compound, space group, system, functional, remark, "activation energy for vacancy-mediated diffusion at equilibrium, referenced to the most stable site [eV]"
Nb, Im-3m, dissolved La, r²SCAN, this method missed its lab check on differences between solutes, 2.90
Zr, "P6_3/mmc, #194", In impurity, r²SCAN, this method missed its lab check on differences between solutes, 3.08